Fm-3m Au(111) on Fm-3m Cs2ZrCl6(111); r2SCAN+rVV10; shortest distance across the interface 3.24 angstrom; dipole potential step across the interface 0.844 eV
β-MgPd3, (111)-oriented surface; r²SCAN; work function Φ 4.60 eV
a-Al0.8Si0.2O0.97N0.42 on a 4H-SiC substrate; r2SCAN with hybrid band edges (remark: a learned potential made the glass; this method failed a lab check: barrier for electrons); electron injection barrier 1.25 eV
Ir4BeZn2Ga (P4/mmm, tetragonal); PBEsol; bulk modulus 247 GPa
Fm-3m NaCl(110) on R-3m KHoS2(10-14), fit 2; r2SCAN+rVV10; separation work 0.514 J/m2; shortest distance across the interface 2.77 angstrom; dipole potential step across the interface -0.0467 eV
Fm-3m Ca(111) on P63mc AlN(10-10); r2SCAN+rVV10; shortest distance across the interface 2.37 angstrom; dipole potential step across the interface -0.348 eV
Fm-3m Ag(100) on Fm-3m NaBr(100); r2SCAN+rVV10 (remark: this method failed a lab check: work of separation); separation work 0.416 J/m2
P63/mmc Os(0001) on Pm-3n Nb3Pt(111); r2SCAN+rVV10; separation work 5.13 J/m2; shortest distance across the interface 2.53 angstrom; junction contact potential 1.52 eV
In0.625Ga0.375As/In0.6875Al0.3125As interface, coherently strained to (001)-oriented InP; HSE06+SOC; conduction band discontinuity ΔEc (positive if higher in In0.6875Al0.3125As) 0.340 eV; valence band discontinuity ΔEv (positive if higher in In0.625Ga0.375As) 0.127 eV; calculated energy gap of In0.625Ga0.375As 0.536 eV; calculated energy gap of In0.6875Al0.3125As 1.00 eV
ZrSiTe/ML WS2 contact; r2SCAN+rVV10; rigid work of separation 0.287 J/m2; equilibrium interlayer distance deq 3.52 angstrom; contact work function 4.89 eV; vacuum-level shift ΔE_vac upon sheet adsorption 0.0577 eV
Si0.53125Ge0.375Sn0.09375/Si0.96875Ge0.03125 interface, coherently strained to (001)-oriented Si; HSE06+SOC; conduction band discontinuity ΔEc (positive if higher in Si0.96875Ge0.03125) -0.0921 eV; valence band discontinuity ΔEv (positive if higher in Si0.53125Ge0.375Sn0.09375) 0.676 eV; calculated energy gap of Si0.53125Ge0.375Sn0.09375 0.513 eV; calculated energy gap of Si0.96875Ge0.03125 1.10 eV
cubic HfO2(110) covered by NaCl(100); r2SCAN+rVV10 with HSE06 band edges; valence band discontinuity ΔEv (positive if higher in NaCl) -1.28 eV; conduction band discontinuity ΔEc (positive if higher in NaCl) -0.0314 eV
c-BN(110) on SrMg2N2(0001); r2SCAN+rVV10; separation work 1.07 J/m2; shortest distance across the interface 1.44 angstrom; dipole potential step across the interface 2.11 eV
Sc3P (Pnma, orthorhombic); r²SCAN; heat of formation -0.89 eV/atom
ordered Hg0.25Cd0.5Zn0.25S (Pmn2_1, orthorhombic), carriers: electrons; HSE06; HSE06 minimum same-k energy spacing from the lowest conduction band to the next near the conduction band minimum (up to 5 eV) 1.30 eV
4H SiC(11-20) on SnNb2O6(100); r2SCAN+rVV10; separation work 1.14 J/m2; shortest distance across the interface 1.79 angstrom; dipole potential step across the interface 1.28 eV
Pnma SnS(100) on R-3m KDyS2(10-14); r2SCAN+rVV10 with HSE06 band edges (remark: 4f levels left out); valence band discontinuity ΔEv (positive if higher in SnS) 1.29 eV; conduction band discontinuity ΔEc (positive if higher in SnS) -0.644 eV
Hf18Mo8B3 (C2/m, monoclinic); r²SCAN; bulk modulus 152 GPa
MgI2(01-11) on MnF2(100); r2SCAN+rVV10; separation work 0.355 J/m2; shortest distance across the interface 1.97 angstrom; dipole potential step across the interface -0.265 eV
Cu(110) on SrO(100), lattice match 2; r2SCAN+rVV10 (remark: this method failed a lab check: work of separation); separation work 1.42 J/m2
MnTa deposited on a-Al2O3; r²SCAN (remark: a learned potential made the glass; this method failed a lab check: effective work function on HfO₂); metal gate effective work function 4.00 eV
Zn0.625Cd0.375Se/MgS0.375Se0.625 interface, coherently strained to (001)-oriented Zn0.625Cd0.375Se; HSE06+SOC; conduction band discontinuity ΔEc (positive if higher in MgS0.375Se0.625) 0.853 eV; valence band discontinuity ΔEv (positive if higher in Zn0.625Cd0.375Se) 1.04 eV; calculated energy gap of Zn0.625Cd0.375Se 1.85 eV; calculated energy gap of MgS0.375Se0.625 3.74 eV
trigonal SiO2(10-10) covered by cubic ZrO2(110); r2SCAN+rVV10 with HSE06 band edges; valence band discontinuity ΔEv (positive if higher in ZrO2) 0.404 eV; conduction band discontinuity ΔEc (positive if higher in ZrO2) -2.46 eV
P4/nmm BiOCl(001) on I-42d MgGeP2(100); r2SCAN+rVV10 with HSE06 band edges; valence band discontinuity ΔEv (positive if higher in BiOCl) -2.51 eV; conduction band discontinuity ΔEc (positive if higher in BiOCl) -1.24 eV